First-principles data

the transition state of the gas-phase protolysis MoOCl3I + HI → MoOCl2I2 + HCl, singlet path by ωB97X-D3(BJ) => length of the breaking Mo–Cl bond 2.54 angstrom, Mayer bond order of the breaking Mo–Cl bond 0.72, length of the breaking H–I bond 1.70 angstrom, Mayer bond order of the breaking H–I bond 0.73, forming Mo–I bond length 2.98 angstrom, BO_Mayer(Mo–I) of the forming bond 0.57
gas-phase formation of MoH2(O)2 and HCl from MoH(O)2Cl and H2 by protonolysis by ωB97X-D3(BJ) => length of the reacting Mo–Cl bond in the first reactant 2.24 angstrom, Mo–Cl Mayer bond order in the first reactant (reacting bond) 1.00, Hirshfeld partial charge on the Mo atom of the first reactant 0.86 e, second-reactant H-H bond length for the bond that reacts 0.76 angstrom, second-reactant H–H Mayer bond order for the bond that reacts 1.00
MoCl2F2 + HF → MoClF3 + HCl protolysis transition state in the gas phase, on the S = 1 surface by ωB97X-D3(BJ) => length of the breaking Mo–Cl bond 2.43 angstrom, Mayer bond order of the breaking Mo–Cl bond 0.75, length of the breaking H–F bond 1.00 angstrom, Mayer bond order of the breaking H–F bond 0.73, forming Mo–F bond length 2.17 angstrom, BO_Mayer(Mo–F) of the forming bond 0.34
the transition state of the gas-phase ligand exchange Mo((CH3)3CN)2Cl2 + AlH3 → MoH((CH3)3CN)2Cl + AlH2Cl, singlet path, step 2 of 2 by ωB97X-D3(BJ) => molybdenum–chlorine distance for the bond that the reaction cleaves 2.64 angstrom, MBO(Mo–Cl) for the bond broken during the reaction 0.48, aluminum–hydrogen distance for the bond that the reaction cleaves 2.00 angstrom, MBO(Al–H) for the bond broken during the reaction 0.23, d(Mo–H) for the bond formed by the reaction 1.72 angstrom, Mo-H Mayer bond order (bond formed by the reaction) 0.69